Computed values

## rocksalt MgO with 2 Ge_Mg and 2 V_Mg per 16 f.u., lowest arrangement found, stress-free, space group P4mm, pseudocubic axes a ≤ b ≤ c
DFT-PBEsol results
remark: the same calculation in PBEsol on the r2SCAN+rVV10 structure missed its lab check
ε_∞,aa: 3.39
b-axis optical permittivity: 3.27
ε^∞_cc: 3.27

## wurtzite GaN with Sr on 4.17% of the cation sites and Ge on 4.17% of the cation sites, stress-free, one quasi-random Ga44Sr2Ge2N48 cell
r2SCAN+rVV10 results
theoretical density: 6.054 g cm⁻³
effective polar phonon frequency normal to the c axis: 539 1/cm
effective frequency of polar phonons polarized along c: 513 1/cm

## amorphous In-Zn oxide (In:Zn = 5:1), O atom (bonded to 3 In; 2.89 Å from the defect) at an O vacancy holding two H (charge 0; as two H on metals; the missing O was bonded to 3 In; nearest metals In at 1.8 Å, In at 2.2 Å, In at 2.3 Å, In at 3.1 Å and In at 3.3 Å)
HSE06 on r2SCAN geometries results
remark: such values missed their lab check; a learned potential made the glass; includes a lasting rearrangement of the glass
oxygen-17 quadrupolar coupling C_Q: 5.99 MHz

## gas-phase dissociative ionization e⁻ + Co(NH2)(iPr-amd) → Co(iPr-amd)⁺ + NH2 + 2 e⁻, iPr-amd: N,N'-diisopropylacetamidinato
PBE0-D3(BJ)//ωB97X-D3(BJ) results
remark: not checked against measurements
thermochemical threshold at 0 K: 9.35 eV

## monoclinic (P21/c) HfO2 with Se on 1.56% of the anion sites, stress-free, Hf32O63Se cell
DFT-r2SCAN results
mean static dielectric constant at fixed strain: 18.6
smallest principal component of the clamped static dielectric tensor: 15.3
intermediate principal component of the static permittivity tensor (clamped): 19.2
maximum principal value of the clamped static dielectric tensor (constant strain): 21.2

## wurtzite GaN (space group P63mc), As on N's site next to As on N's site, charge +1, spin 1/2, about Cs symmetry, nucleus: Ga with 4 N at 1.95 to 1.96 Å, 3.31 Å from the atom with the most spin, mean of 2 alike
DFT-HSE06 results
remark: the isotropic part lacks core polarization
isotropic hf interaction constant a of ⁶⁹Ga: -7.11 MHz
dipolar hyperfine coupling T(⁶⁹Ga) (A∥ = A_iso + 2T): 0.81 MHz

## the reaction (CH3)2NNH2* → CH3N(CH2)NH2* + H* on Ru(0001) precovered with 1.9 (MeCp) per nm², 1.59 nm² cell
optB88-vdW//rev-vdW-DF2 results
remark: the same calculation in rev-vdW-DF2 missed its lab check on clean surfaces' barriers
E_a from the adsorbed reactant: 0.70 eV

## Si-H/NH-terminated β-Si3N4(0001) at 6.0 and 6.0 nm⁻² respectively, etch step (*N)2(*NH)SiH + HCl(g) → (*N)2(*NH)SiCl + H2(g) (HCl replacing H), 1.50 nm² cell
transition-state theory on r2SCAN+rVV10 results
remark: this method missed its lab check on barriers
log10(r/s⁻¹) for barrier crossing per vacant site from the gas at 1 Torr and 25 °C: -16.8
log10(r/s⁻¹) for barrier crossing per vacant site from the gas at 1 Torr and 250 °C: -8.4
log10(r/s⁻¹) for barrier crossing per vacant site from the gas at 1 Torr and 600 °C: -3.8
log10 of the forward rate constant (s⁻¹) at 25 °C, starting from the adsorbed reactant: -12.4
log10 of the forward rate constant (s⁻¹) at 250 °C, starting from the adsorbed reactant: -1.8
log10 of the forward rate constant (s⁻¹) at 600 °C, starting from the adsorbed reactant: 3.9

## HCN* on Si-terminated Mo3Si(110) precovered with 17.7 Si*/nm², 1.35 nm² cell
rev-vdW-DF2 results
remark: the search may have missed a lower arrangement of the layer
total net Bader charge summed over the adsorbate atoms: -2.61 e
adsorbate-induced work function change: -0.03 eV
largest harmonic frequency of the adsorbed species: 2936 1/cm

## amorphous In-Zn oxide (In:Zn = 1:5), O atom (bonded to 1 In and 3 Zn; 3.74 Å from the defect) at an O vacancy (charge 0; the missing O was bonded to 2 In and 2 Zn; nearest metals In at 1.7 Å, Zn at 1.9 Å, Zn at 2.1 Å, In at 2.9 Å and Zn at 3.2 Å)
HSE06 on r2SCAN geometries results
remark: such values missed their lab check; a learned potential made the glass; it may ionize in a larger cell
oxygen-17 quadrupolar coupling C_Q: 2.67 MHz

## arsenic vacancy with 2 added fluorine atoms near the interface of Al2O3 on As-terminated In0.5Ga0.5As(001), 1.1 Å into the In0.5Ga0.5As from interface 1, the upper As-terminated (001) face of In0.5Ga0.5As against Al2O3
DFT-HSE06 results
remark: one site in one model; shallow levels aren't counted
charge state with the lowest formation energy at every Fermi level in the In0.5Ga0.5As gap: 1 e

## (100)-oriented β-ZrF4 surface, ligand transfer F* + Al(CH3)2(OCH3) → OCH3* + AlF(CH3)2, which hands OCH3 to a top Zr atom (originally bonded to 6 F), 1.54 nm² cell
r2SCAN+rVV10 results
TS Bader partial charge on the reacting Zr atom: 2.84 e
TS Bader partial charge on the reacting F atom: -0.83 e
TS Bader partial charge on the reacting Al atom: 2.46 e
TS Bader partial charge on the reacting O atom: -1.22 e

## B interstitial at the coincidence-site interface between Si-terminated CoSi2(111) and N-terminated WC-type TaN(0001), one solute atom per 0.86 nm², matched at 7:12 surface cells, rotated by 10.9°, TaN strained by -2.2% and -2.2%
DFT-r2SCAN results
remark: not checked against measurements; an idealized interface, with no sites tried inside the TaN; it's nearly two separate defects in one place; a lower structure may exist; the clean interface may be only metastable
segregation energy from its most stable form, which pushes one Co off its site into an interstice, in bulk CoSi2 (negative if bound) (most stable site): -1.40 eV

## amorphous In-Ga-Zn-O (In:Ga:Zn = 1:1:2), H atom (neighbours Ga at 1.55 Å (which has 3 O), Zn at 2.01 Å (4 O); nearest O at 2.41 and 2.74 Å) at an O vacancy holding one H (charge 0; as H on metal; the missing O was bonded to 2 Ga and 1 Zn; nearest metals Ga at 1.5 Å, Zn at 2.0 Å, In at 3.0 Å, Zn at 3.2 Å and Zn at 3.3 Å)
LAK on r2SCAN geometries results
remark: not checked against measurements; a learned potential made the glass; this form is never the stable one in HSE06
¹H a_iso: 14.6 MHz
principal ¹H hyperfine coupling constant of least magnitude: 13.1 MHz
principal ¹H hyperfine coupling constant of intermediate magnitude: 13.4 MHz
largest-magnitude eigenvalue of the ¹H hyperfine matrix: 17.4 MHz

## the aqueous equilibrium [Rh(NH3)4(H2O)2]³⁺ + NH3 ⇌ [Rh(NH3)5(H2O)]³⁺ + H2O
ωB97M-V/C-PCM//B3LYP-D4 with no outer waters results
remark: the same calculation in ωB97M-V/SMD missed its lab check
common logarithm of the equilibrium binding constant at 25 °C: 11.0

## clean InN(0001) surface with indium adatoms in a (2×2) arrangement, neutral Si atom on In's site, 1.30 nm² cell
HSE06-D3(BJ)//r2SCAN+rVV10 results
remark: r2SCAN+rVV10 missed its lab check; the polar slab has an unscreened field
E_seg, L5 → adatom position (negative if favorable): 2.46 eV
segregation energy from the fifth atomic plane to a site in the topmost plane that bears an adatom (negative means favourable): 0.33 eV
threefold-site surface segregation energy relative to the fifth atomic layer (negative if favorable): 0.55 eV
fifth-to-third atomic layer segregation energy ΔE_seg (negative when energetically favored): -0.46 eV

## reaction Mo((CH3)3CN)2(N(CH3)2)2* → Mo(CH3C(CH2)(CH3)N)((CH3)3CN)(N(CH3)2)2* + H* on Mo/Si-terminated tetragonal MoSi2(110)
rev-vdW-DF2 results
d_TS(C-H), breaking bond: 1.68 Å
magnitude of the TS imaginary frequency with the slab atoms held fixed: 885 1/cm
net Bader charge of the adsorbate at the transition state: -1.12 e
ZPE(TS) − ZPE(reactant state): -0.15 eV

## amorphous InGaZnO4 (cooled at 3 K/ps), O atom (bonded to 2 In and 2 Zn at 2.02 to 2.12 Å), defect-free, quenched sample 6
DFT-r2SCAN results
remark: such values missed their lab check; a learned potential made the glass
oxygen-17 quadrupolar coupling C_Q: 2.97 MHz
EFG asymmetry parameter η: 0.41

## B1 MgO, vanadium substituting for Mg, charge +1, 2 unpaired electrons
DFT-r2SCAN results
smallest eigenvalue of the on-site force-constant matrix of V: 20.8 eV/Å²
intermediate principal on-site spring constant k_mid of vanadium: 20.8 eV/Å²
on-site IFC of V (stiffest axis): 23.4 eV/Å²

## SiO2 on the polar planes of SiC (4H polytype), C dangling bond (backed by three Si, a C adatom over a second-layer C) with N in place of the C (charge 0; 0.3 Å into the amorphous SiO2 from the interface at the Si face (0001) of 4H-SiC; nearest its centre are N at 0.0 Å, Si at 1.8 Å and Si at 1.8 Å) in a stack
PBEsol on HSE06 geometries results
remark: atoms' shifts narrowly missed their lab check; one small model of the interface; atoms move off their sites
initial-state contribution to the defect-induced Si 2p binding-energy shift ΔE_B, averaged over 2 atoms at a distance of 1.8 Å from the defect center: 0.06 eV
defect-induced initial-state Si 2p core-level shift for one atom 2.0 Å from the defect center: -0.12 eV
defect-induced initial-state C 1s core-level shift for one atom 2.5 Å from the defect center: 1.16 eV
initial-state contribution to the defect-induced C 1s binding-energy shift ΔE_B, averaged over 2 atoms at a distance of 2.6 Å from the defect center: -0.75 eV
defect-induced initial-state O 1s core-level shift for one atom 2.6 Å from the defect center: -0.61 eV
initial-state O 1s core-level shift (CLS) in binding energy due to the defect for a single atom at 3.5 Å from its centre (lower in value of 2 inequivalent sites there): -0.34 eV

## diamond cubic Si, (Au_Si + O_i) complex, in its lowest form at each charge
DFT-r2SCAN results
relaxation volume at charge +1, Fermi level at the top of the valence band: 13.5 Å^3
V_rel (q = +1, E_F = CBM): 10.7 Å^3
lowest (most negative or least positive) strain derivative of the formation energy among defect orientations, (001) biaxial tension, charge state +1, Fermi level at the valence band maximum: -179 meV/%
maximum dE_f/dε over defect orientations for biaxial tensile strain in the (001) plane, q = +1, E_F at the VBM: 48 meV/%
lowest slope of formation energy vs. tensile strain among defect orientations, uniaxial stress along [110], charge +1, Fermi level at the valence band maximum: -149 meV/%
maximum strain derivative of the defect formation energy over orientations, uniaxial tension along [110], charge state +1, Fermi level at the VBM: 69 meV/%

## bulk MgCl2 (space group R-3m), etch reaction MgCl2(s) + dmpe(g) → MgCl2(dmpe)(g) (dmpe = 1,2-bis(dimethylphosphino)ethane)
RPBE//r2SCAN+rVV10 results
remark: only r2SCAN+rVV10 has a lab check's verdict
ΔE_rxn per atom removed (overall reaction): 0.15 eV

## (01-12) facet of InF3, ligand transfer F* + TiCl4 → Cl* + TiFCl3, which hands Cl to a top In atom (originally bonded to 6 F; already with 2 Cl in place of as many F), 1.17 nm² cell
ωB97M-V//r2SCAN+rVV10 results
remark: not checked against measurements
E_ads of the reactant prior to reaction (more negative = stronger binding): -1.91 eV

## OH-terminated amorphous HfO2 (6.7 OH nm⁻²), surface Hf atom (bonded to 6 O, and to I of the adsorbate; 3.1 Å below the adsorbate-free surface's top heavy atom) beside intact adsorbed TiI4, coverage 0.84 per nm²
r2SCAN on r2SCAN+rVV10 geometries results
remark: one small patch, and a learned potential made the glass
Bader charge on Hf in the ground state: 2.63 e
net Bader charge of the core-ionized hafnium atom, core-hole charge included: 2.75 e

## bilayer of SnSSe (Se-Sn-S from the bottom) on GaSe midway between AbbA BaC and AbbA CbA stacking, sites lettered from the bottom, anions in capitals, strained to a common lattice
optB86b-vdW results
remark: not checked against measurements
potential step (top vacuum minus bottom vacuum): -409.3 mV

## α-cristobalite SiO2(101) at a hydroxyl coverage of 4.9 nm⁻² (one OH per silanol Si), reaction O-ZnCl* + H2O → O-Zn(OH)* + HCl (co-reactant's ligand exchange; following O-H* + ZnCl2 → O-ZnCl* + HCl; the grafted Zn is bonded to one O and one OH of the surface), 1.63 nm² cell
transition-state theory on HSE06-D3(BJ)//r2SCAN+rVV10 results
remark: r2SCAN+rVV10 missed its lab check on barriers; the products lie above the transition state
log_10 k(400 °C) for barrier crossing by the adsorbed reactant (k in s⁻¹): 2.1

## ML MoS2, one impact of a neutral 50 eV Ar atom, incident at 75° from the normal, on a line that passes 1.18 Å from S at the top and 0.63 Å from S at the top, slab at 0 K, depths below the host's highest atom, negative above it
r2SCAN molecular dynamics results
remark: one trajectory, not a mean
depth z of the projectile 0.8 fs into the simulation: -3.64 Å
depth z of the projectile 5 fs into the simulation: -3.47 Å
depth z of the projectile 9.2 fs into the simulation: -3.30 Å
depth z of the projectile 13.4 fs into the simulation: -3.13 Å
depth z of the projectile 17.6 fs into the simulation: -2.97 Å
depth z of the projectile 21.8 fs into the simulation: -2.80 Å

## Mg3CdTe4 (space group P-43m, #215), Si_Cd, an ordered alloy
r2SCAN+rVV10 with HSE06 band edges results
remark: such peaks were too low in GaN
free-to-bound emission peak (radiative hole capture, initial q = 0): 1.11 eV

## bare (1-102)-oriented α-Al2O3 substrate, ordered monolayer of the phosphonic acid C6H7O3P (R-PO(OH)2 → RPO3H* + H*, R = phenyl, H* on a surface anion)
BEEF-vdW on rev-vdW-DF2 geometries results
remark: this kind of calculation missed its lab check; at one density or more, protons moved, so the layer isn't quite the equation's product
packing density with the lower energy per molecule (2.74 vs. 4.11): 2.74 molecules/nm²

## (10-14) facet of MnCl2, reaction Mn(SCH3)* + Cl* + CH3SH(g) → Mn(SCH3)2* + HCl(g) at a top Mn atom (originally bonded to 5 Cl), 1.58 nm² cell
RPBE//r2SCAN+rVV10 results
remark: not checked against measurements
reaction energy ΔE for taking up the ligand: 0.53 eV

## Si0.5Ge0.5(100)-(2×1), with one H on each dimer atom, B atom (bonded to 4 H, and to Si of the surface) of intact adsorbed BH3, coverage 0.82 per nm²
HSE06 ΔSCF on r2SCAN+rVV10 geometries results
remark: its lab check passed, but had no case like this; one random arrangement of the alloy
E_B(B 1s) (adsorbate-free surface E_vac = 0, calibrated to one experimental line): 192.80 eV

## wurtzite AlN (space group P63mc, #186), (O_N + O_N) complex, charge -2, C1 symmetry, local vibrational mode: the only one, mainly a stretch of Al-O
PBEsol at r2SCAN's lattice results
remark: may lie within the host's longitudinal optical band
harmonic wavenumber: 922 1/cm